At the DFT (PBE) level, Co₄HfZrSi₄(010) surface [C2/m] (thickness t = 3.7 Å) shows a work function of 4.66 eV. According to DFT (PBEsol), TaNbC2 [P4/mmm] has a density of states within about 0.4 eV of the Fermi level of 0.330 states/eV per atom and an energy of mixing from TaC and NbC in the Fm-3m structure of -3.398 meV/atom.